According to DFT (r2SCAN), CuPtF6 (R-3, rhombohedral) (at 4 GPa) (remark: doubtful) has a length of lattice vector c of 13.73 angstrom and an average nearest-neighbor distance at the 6-coordinate Cu site of 1.973 angstrom.
According to PET-OMat-S (machine-learned potential), HgZn3SSe3 (Cm) (remark: without LO-TO splitting) has a top zone-centre optical mode of 277 1/cm.
According to PBE0@PBE, Zr3SnSr2O9 (P4/mmm, tetragonal) has a computed E_g^dir of 4.752 eV.
At the MS2 level, TiSiC2 (P-4m2) (remark: doubtful: it includes the strain energy of another functional's geometry) shows a ΔE_f of -0.02 eV/atom.
At the rSCAN level, NiPtFeMn (P4mm, tetragonal) (at 3 GPa) (remark: not the ground state) shows a magnetization M of 2.03 μB/atom.
When NbSe2 (P63/mmc) is measured, a = 3.442, c = 12.54 Å (2Ha-NbS2 type, 293 K) and the density is 6.3 g/cm³ (hexagonal, 298 K). According to r²SCAN+D3(BJ), 2H-NbSe2 (remark: doubtful: a label or description may not fit the structure that was computed) has a unit-cell parameter a of 3.457 angstrom, a length of lattice vector c of 12.89 angstrom and a ρ of 6.246 g cm⁻³.
According to DFT (r2SCAN), Ni6CoFe (P4/mmm, tetragonal) (remark: without LO-TO splitting) has a top zone-centre optical mode of 295 1/cm.
At the HSE06+D3(BJ) level, C18H8B2N4O4 (P-1, triclinic) shows a computed E_g^dir of 1.439 eV.